Computed values

Crystal; System; Method; Remark; ICOHP_avg,before of retained Ga–As back bonds for surface Ga that ends up bonded to 1 added Cl [eV]; ⟨ICOHP⟩ of intact Ga–As backbonds, after modification, surface Ga with 1 added Cl [eV]
initially bare GaAs(110), after adsorbing 4.4 HCl per nm²; 1.35 nm² cell; r2SCAN+rVV10; from a provisional projection; -5.45; -4.98